crystal & symmetry & system & theory & result \\
\hline
tetragonal dititanium nitride & P4₂/mnm, tetragonal & vacancy-mediated iron diffusion, replacing titanium, with a titanium-site vacancy as its partner & optB86b-vdW on r2SCAN geometries & magnetic moment of Fe (in the lowest state) 1.21 μB \\
tetragonal TiAlN₂ & I4₁/amd, tetragonal & Feᵢ migration, ordered phase of the alloy & PBEsol on r2SCAN geometries & magnetic moment of Fe (in the lowest state) 0 μB \\
cubic tungsten mononitride & Pm3̄m, cubic & Fe_W & RPBE on r2SCAN geometries & magnetic moment of Fe 2.40 μB \\
RuTi & Pm-3m & Fe migration by the vacancy mechanism, on Ru's site, paired with a vacancy of Ru & RPBE on r2SCAN geometries & magnetic moment of Fe (at the transition state) 0 μB \\